DFT results

Q: What does GGA-PBEsol give for the band of the wag of PH2 bonded to Si (one mode per cell) at the reacting site after the step PH3(g) → PH2* + H* (at an adatom and the nearest rest atom (bare Si and bare Si)) on clean Si(111)-2×2 with adatoms (slab model with a cell area of 1.5 nm²) (remark: not checked against measurements; the product may have lower forms; rough, from few k-points)?
A: The infrared intensity (per cell, summed over both in-plane directions) is 25 km/mol.